LaIr₃Si₂ (#191); WC (remark: doubtful: it includes the strain energy of another functional's geometry); enthalpy of formation -0.92 eV per atom
B20 RuGe (P213); DFT-PBE; unit-cell edge length a 4.889 angstrom; volumetric mass density 9.870 g/cm³; average distance from each atom to its closest neighbor 2.466 angstrom; minimum distance from Ru to any other atom 2.466 angstrom [expt.: a = 4.85 Å (cubic)]